First-principles data

[B3LYP-D4/C-PCM] first transition state in the aqueous cleavage of the Si-N bond of Si(OH)3-NHSiH3 (a cluster model of silicon nitride) by NH2OH (by its O), 3 further explicit waters, etchant at 1 mol/L, associative path; at this point: Si-O forms: Si-N distance (bond to the leaving group) = 1.901 Å, magnitude of the imaginary frequency = 156 cm-1, Si-O distance (forming bond) = 2.355 Å, angle between the forming bond and the bond to the leaving group = 174 degrees
[harmonic transition-state theory on r²SCAN+rVV10//rev-vdW-DF2] surface reaction CHCHCHCHC* → CHCHCHC* + CH* on the Si termination of TiSi(210) indexed with b < c < a (remark: the same calculation in rev-vdW-DF2 missed its lab check on barriers; the barrier may be too low, as DFT didn't follow the whole path): log10 of the forward rate constant in s⁻¹ (200 °C) = 0.8, log10 of the forward rate constant in s⁻¹ (300 °C) = 2.9, log10 of the forward rate constant in s⁻¹ (400 °C) = 4.5, log10 of the backward rate constant in s⁻¹ (300 °C, per site at unit coverages) = 1.7
[HSE06] Si2N2O in Cmc21, vacancy of N, in its lowest form at each charge (remark: not checked against measurements): change in formation energy at a hydrostatic volume change of -1.5% (charge -1, Fermi level at the valence band top) = -7 meV, change in formation energy at a hydrostatic volume change of +1.5% (charge -1, Fermi level at the valence band top) = 9 meV, change in formation energy at -2% biaxial strain in the (001) plane (charge -1, Fermi level at the valence band top) = 290 meV, change in formation energy at +2% biaxial strain in the (001) plane (charge -1, Fermi level at the valence band top) = -294 meV, change in formation energy at -1% strain under uniaxial stress along [100] (charge -1, Fermi level at the valence band top) = 26 meV, change in formation energy at +1% strain under uniaxial stress along [100] (charge -1, Fermi level at the valence band top) = -38 meV
[LAK on r²SCAN geometries] underdense amorphous InGaZnO4 of density 5.24 g/cm³, O atom (bonded to 1 In and 2 Ga; 2.99 Å from the defect) at interstitial H (charge -1; as H on metal; nearest metals In at 1.8 Å, In at 2.8 Å, Ga at 3.0 Å, Zn at 3.2 Å and In at 3.3 Å) (remark: such values missed their lab check; a learned potential made the glass; usually not the lowest form at this charge; includes a lasting rearrangement of the glass): quadrupole coupling C_Q of ¹⁷O = 4.27 MHz
[ωB97M-V//r²SCAN+rVV10] AlF3 in the amorphous phase, reaction Al(NMe2)* + F* + HNMe2(g) → Al(NMe2)2* + HF(g) at a top Al atom (originally bonded to 5 F), 1.39 nm² cell (remark: not checked against measurements; one site of one small amorphous model): reaction energy of the ligand's uptake = 0.62 eV
[optB88-vdW//rev-vdW-DF2] the reaction CHCHCHCHC(CH)O* + O* → CHCHCHCHC(C)O* + OH* on Ir(211) (remark: not checked against measurements): reaction energy (each species adsorbed separately) = 0.23 eV
[r²SCAN+rVV10] amorphous HfO2 with 6.7 OH per nm², reaction HfCpCl3 → Hf(C5H5)Cl2* + Cl* (HfCpCl3 = trichloro(cyclopentadienyl)hafnium), 1.19 nm² cell (remark: one patch of a glass that a learned potential made): Hf-O distance at the transition state (a bond that the reaction forms) = 2.07 Å, Cl-Hf distance at the transition state (a bond that the reaction forms) = 2.87 Å, Hf-Cl distance at the transition state (a bond that the reaction breaks) = 3.63 Å, lower bound on the transition state's imaginary frequency = 68 cm-1
[r²SCAN+rVV10] clean NiAl(110) surface after uptake of 4.3 Br atoms/nm², 0.92 nm² cell: mean Bader charge before the modification (surface Ni bonded to 1 Br of the added atoms) = -1.81 e, mean Bader charge after the modification (surface Ni bonded to 1 Br of the added atoms) = -1.55 e, mean length of the intact back bonds to Al before the modification (surface Ni bonded to 1 Br of the added atoms) = 2.448 Å, mean length of the intact back bonds to Al after the modification (surface Ni bonded to 1 Br of the added atoms) = 2.459 Å